Simulation summary

Calculations on CsTl2HgCl5 [I4/mcm, no. 140] with DFT-PBE yield a density of 5.04 g/cm³, an energy above competing phases of 10 meV/atom and a cohesive energy of 2.49 eV/atom. Calculations on calcite-type VBO3 [R-3c] with r2SCAN+rVV10 yield a density of 4.11 g/cm³, an energy above competing phases of -16 meV/atom and a cohesive energy of 6.64 eV/atom. With DFT-PBEsol, we obtain for MnAsO4·H2O [C2/c, no. 15] a formation energy of -1.33 eV per atom. Calculations on KHgBO3 [P21/m] with DFT-PBEsol yield a formation energy of -1.61 eV per atom.